First-principles data

Q: What does PBE give for Cs₂CuAlCl₆ in P4/mmm?
A: The formation energy is -1.46 eV/atom.

Task: estimate the LAK result for LaYSc₂O₆ in P4/mmm (remark: doubtful: it includes the strain energy of another functional's geometry).
Answer: formation energy -3.56 eV/atom

Task: estimate the PBE result for ordered Sn₀.₂Ge₀.₈S₀.₂Se₀.₈ in C2/m (remark: doubtful: it includes the strain energy of another functional's geometry).
Answer: formation energy -0.22 eV/atom

Task: estimate the MACE-MPA-0 (machine-learned potential) result for Mo4IrPt2Ag in Pmm2.
Answer: formation energy -0.09 eV/atom

Task: estimate the PBEsol result for Sn₂MnO₄ in Fmmm.
Answer: formation energy -1.32 eV/atom

Task: estimate the PBEsol result for Tl3AsSe3 in R3m.
Answer: formation energy -0.26 eV/atom

Task: estimate the PBE result for Au3Zn in Pm-3m.
Answer: formation energy -0.13 eV/atom

In the lab, Ta2O5 (phase not stated) shows a formation enthalpy of -486 kcal/mol (298 K).
Task: estimate the LDA result for tantalum pentoxide (Ta₂O₅) in Cmmm (P2/m symmetry prior to optimization).
Answer: formation energy -3.19 eV/atom

Q: What does MACE-MPA-0 (machine-learned potential) give for Cd₂HgSeTe₂ in I-4m2?
A: The formation energy is -0.43 eV/atom.

Task: estimate the PBEsol result for Fe₂PtCo in I4/mmm.
Answer: formation energy -0.07 eV/atom

Task: estimate the SCAN result for HfCu in P-6m2.
Answer: formation energy 0.18 eV/atom

Task: estimate the TPSS result for Sn3ZnS4 in P3m1 (remark: doubtful: it includes the strain energy of another functional's geometry).
Answer: formation energy -0.42 eV/atom